{"compound": "B20 CoSi", "space_group": "P213", "method": "GFN1-xTB (tight binding)", "volume [A^3/atom]": 11.5}
{"compound": "KO₃", "space_group": "P2₁, #4", "method": "optB86b-vdW", "calculated band gap Eg [eV]": 0.00}
{"compound": "HfZr4Se10", "space_group": "P-3m1", "system": "+3% uniaxial strain along [11-20]", "method": "rVV10", "lowest ω_opt(Γ) (< 0 if imaginary) [cm^-1]": 13.48}
{"compound": "Rb₂Se", "space_group": "Fdd2, #43", "method": "DFT (PBEsol)", "calculated band gap Eg [eV]": 1.75}
{"compound": "PbAg₂SrGe", "space_group": "Imm2, #44", "method": "r²SCAN+SOC", "electronic density of states near the Fermi level (within about 0.2 eV) [states/eV per atom]": 0.299}
{"compound": "AlCu₂BSe₄", "space_group": "I-4, #82", "system": "uniaxial strain ∥ [001]: +3%, transverse dimensions constant", "method": "r²SCAN+rVV10", "calculated minimum direct energy gap [eV]": 1.621}
{"compound": "Cu₂PtTi", "space_group": "I4/mmm, #139", "method": "DFT (PBEsol)", "orientation-averaged ρλ product [10⁻¹⁶ Ω m²]": 10.31, "in-plane ρ0 × λ (⊥ c) [10⁻¹⁶ Ω m²]": 7.942, "ρλ along the c-axis [10⁻¹⁶ Ω m²]": 25.62, "ν (Hill average)": 0.336, "longitudinal acoustic velocity (polycrystalline average) [km/s]": 5.020, "shear sound speed (polycrystalline) [km/s]": 2.495}
{"compound": "Sn₄PbSeTe₄", "space_group": "I4/mmm, #139", "method": "PET-MAD-S 1.6 (machine-learned potential)", "bulk modulus B [GPa]": 39}